Calculated properties

Compound, Symmetry, Functional, Result
ZnVAsO6, "P-31c, trigonal", r2SCAN meta-GGA, calculated band gap 1.64 eV
Rb3LaEr2Te6, "C2/m, monoclinic", r²SCAN+rVV10, "electrons per atom (filled shells, Rb 4p) 6.0; band centre from the valence band top (filled shells, Rb 4p) -11.07 eV; electrons per atom (filled shells, La 5d) 1.8; electrons per atom (filled shells, La 4f) 0.2; band centre from the valence band top (filled shells, La 4f) -0.92 eV; electrons per atom (filled shells, Er 5d) 1.8"